amorphous Si3N4 with 4.3 NH2 and 4.3 NH per nm², etch step (*N)2(*NH)SiF + HF(g) → (*N)(*NH)SiF2 + *NH (HF breaking the Si-N back bond (to *N), with a neighbouring group of the surface as the proton's relay), at the Si that starts bonded to F at 1.61, N at 1.70, N at 1.78 and N at 1.82 Å, whose 1.82 Å bond breaks, 1.16 nm² cell | r2SCAN+rVV10 (remark: its edge-sharing tetrahedra may be unusually reactive; one patch of a glass that a learned potential made; one site of one small amorphous model; the surface is metastable, as it has a lower form) | equilibrium length of the product's new Si-F bond: 1.60 Å | r(N–H) of the shorter new bond in the product: 1.01 Å | equilibrium length of the longer new N-H bond in the product: 1.01 Å